Q: What does r2SCAN+rVV10 give for the (100) surface of CaPd2P2 [I4/mmm] (4.1 Å film) (remark: doubtful: it includes the strain energy of another functional's geometry)?
A: The γ_surf is 1.2 J/m2.

Q: What does PBE+D4 give for the ordered In0.5Ga0.5N (11-20) surface [P3m1] (thickness t = 5.0 Å) (remark: doubtful: it includes the strain energy of another functional's geometry)?
A: The γ_surf is 1.7 J/m2.

Task: estimate the PET-OMat-S (machine-learned potential) result for the TiN (110) surface (thickness t = 13.5 Å).
Answer: γ_surf 2.7 J/m2

Task: estimate the DFT-PBE result for the (11-20) surface of InBNP [P3m1] (8.4 Å film).
Answer: γ_surf 0.6 J/m2

Q: What does DFT-PBE give for the TaNb2C3 (001) surface [Immm] (thickness t = 19.0 Å)?
A: The γ_surf is 3.0 J/m2.

Task: estimate the MACE-MPA-0 (machine-learned potential) result for the SnO2 (0001) surface [P3221] (thickness t = 8.3 Å).
Answer: γ_surf 0.3 J/m2

Q: What does optB86b-vdW give for the B2 AuMg (110) surface (thickness t = 4.6 Å) (remark: doubtful: it includes the strain energy of another functional's geometry)?
A: The γ_surf is 1.0 J/m2.

Task: estimate the SevenNet-l3i5 (machine-learned potential) result for the (11-20) surface of Al5P4As [R3m] (3.9 Å film).
Answer: γ_surf 0.7 J/m2

Q: What does DFT (LDA) give for the 6H-ZnS (10-10) surface (thickness t = 11.1 Å) (remark: doubtful: it includes the strain energy of another functional's geometry)?
A: The γ_surf is 1.1 J/m2.

Task: estimate the SevenNet-l3i5 (machine-learned potential) result for the (001) surface of SrHfO3 [Pnma] (5.7 Å film).
Answer: γ_surf 1.1 J/m2

Task: estimate the DFT-PBE result for the ReSTe (001) surface [F-43m] (thickness t = 15.0 Å) (remark: doubtful: it includes the strain energy of another functional's geometry).
Answer: γ_surf 0.5 J/m2

Task: estimate the PET-OMAD-S (machine-learned potential) result for the Be3HgS2Se2 (11-20) surface [R3m] (thickness t = 5.5 Å).
Answer: γ_surf 0.3 J/m2

Q: What does DFT-PBE give for the ordered CdSe0.5Te0.5 (11-20) surface [P3m1] (thickness t = 6.7 Å) (remark: doubtful: it includes the strain energy of another functional's geometry)?
A: The γ_surf is 0.2 J/m2.

Q: What does PET-OMat-S (machine-learned potential) give for the VNbC2 (11-20) surface [P-6m2] (thickness t = 6.1 Å)?
A: The γ_surf is 2.7 J/m2.

Task: estimate the SevenNet-0 (machine-learned potential) result for the D03 Fe3Ga (110) surface [Fm-3m] (thickness t = 4.0 Å).
Answer: γ_surf 1.6 J/m2

Q: What does EAM (force field) give for the ordered W0.5Mo0.5 (010) surface [Cmmm] (thickness t = 4.4 Å)?
A: The γ_surf is 2.4 J/m2.